Hg2CmF7 [Aem2] / r2SCAN meta-GGA / incompressibility: 87 GPa
Ru4OsIr3 [Cmmm] / DFT (PBE) / incompressibility: 337 GPa